[r²SCAN+rVV10] single gold adatom at the B-type step edge, with its triangular microfacet, on rhenium (0001) (remark: this method missed its lab check on barriers): hopping barrier on the upper terrace = 0.187 eV, hopping barrier along the step's foot = 0.520 eV, barrier for descending the step by a hop, from its upper edge = 0.087 eV, Ehrlich-Schwoebel barrier by a hop (descent saddle less terrace saddle) = -0.111 eV
[rev-vdW-DF2] bare GaN(10-10) surface, ordered monolayer of the phosphonic acid C18H39O3P (R-PO(OH)2 → RPO3H* + H*, R = octadecyl, H* on a surface anion), 2.43 molecules per nm², 2 per cell (remark: not checked against measurements; protons moved, so the layer isn't quite the equation's product): reaction energy per molecule (from the uncoated surface and the gas, negative if favourable) = -6.41 eV, reaction energy per area (from the uncoated surface and the gas, negative if favourable) = -15.6 eV/nm²
[r2SCAN] isolated Ni atom dissolved in a-SiO2 (OH:Si = 1:6), charge -1, Fermi level at mid-gap, mean over cells' lowest sites (remark: not checked against measurements; the glass is a bond-switching model; the glass settled further in some cells): solution energy (against bulk Ni) = 4.00 eV, solution energy (against a free Ni atom) = -0.60 eV
[HSE06] Ge, N–Si complex (NGe–SiGe), at the measured lattice, charge -1, Cs symmetry, local vibrational mode: the highest of 5, shared by the defect's N and Si: harmonic wavenumber (64-site cell, one k-point) = 728 cm-1
[rev-vdW-DF2//r²SCAN+rVV10] bare ZrN(100) surface, etch step *Zr + *NH2 + HCl(g) → *Zr-Cl + NH3(g) (HCl turning NH2 into NH3; once the site has reacted with 2 HCl), 1.36 nm² cell (remark: not checked against measurements; a barrierless path may exist; a higher saddle may lie on the way; the saddle covers only a later part of the step): activation barrier (from the adsorbed state) = 0.38 eV, transition-state energy (relative to the separated reactants) = -0.41 eV
[rev-vdW-DF2] the reaction AlI3* → AlI2* + I* on Al/Ir-terminated IrAl(110) precovered with 3.9 Al per nm², 1.02 nm² cell (remark: this method missed its lab check on clean surfaces' barriers; it may split as it lands): activation barrier from the adsorbed reactant = 0.06 eV
[rev-vdW-DF2 on r²SCAN+rVV10 geometries] a-GeSe2, reaction Ge-Se + NH3 → Ge-NH2 + H-Se of one molecule with one Ge-Se bond, at one 2.4 Å bond picked as typical, with the attacked Ge bonded to 4 Se, and the leaving Se to 2 Ge at an angle of 101° to the bond (remark: the same calculation in r2SCAN+rVV10 missed its lab check on reaction energies; a learned potential made the glass): reaction energy (from the free gas and the empty glass, negative if favourable) = 0.96 eV
[r²SCAN with a full core hole] amorphous In-Zn-O with In:Zn = 2:1, O atom (neighbours In at 2.08 Å (which has 4 O), In at 2.22 Å (6 O), In at 2.25 Å (6 O), In at 2.31 Å (5 O)), defect-free, quenched sample 8, 1 eV broadening, energy scale calibrated to ZnO's measured peak (remark: not checked against measurements; a learned potential made the glass): peak cross-section of the O K-edge absorption (1st of 3 peaks) = 1.00 Mb, peak cross-section of the O K-edge absorption (2nd of 3 peaks) = 0.78 Mb, peak cross-section of the O K-edge absorption (3rd of 3 peaks) = 0.41 Mb